Simulation summary

1. Ga2Au6Sr in C2/m, monoclinic, V_{Au}^{0} (9-fold site), 36-atom supercell, referenced to the pure elements: PET-OMat-S (machine-learned potential) E_f 0.62 eV
2. AlIrFeMn in R3m, rhombohedral: r2SCAN meta-GGA (remark: doubtful: the run may have ended in a false, metastable or unconverged electronic or spin state) degree of spin polarisation around EF -25.75 %